Formula	Symmetry	Method	Result
monoclinic NaLiLaScTe4	P2/m	r2SCAN	mean distance from Li to its 6 nearest neighbours 3.049 Å; mean distance from Na to its 6 nearest neighbours 3.263 Å
monoclinic Li2ScMnSe4	P2/m	r2SCAN	mean distance from Li to its 6 nearest neighbours 2.755 Å